## SiO$_2$(101) (α-cristobalite, 4.9 Si-H/nm²), reaction Ru(tmm)(CO)3 → Ru(tmm)(CO)2* + CO (Ru(tmm)(CO)3 = tricarbonyl(trimethylenemethane)ruthenium), 1.63 nm² slab cell, gas phase at 10 Pa
transition-state theory on rev-vdW-DF2//r2SCAN+rVV10 results
remark: this method missed its lab check on sticking probabilities; a higher saddle may lie on the way
Arrhenius E$_a$ of the reaction from the adsorbed state at 250 °C: 1.88 eV
log10 of the rate constant from the adsorbed state in s⁻¹ at 250 °C: -4.3
log10 of the reaction probability per surface collision at 250 °C: -18.9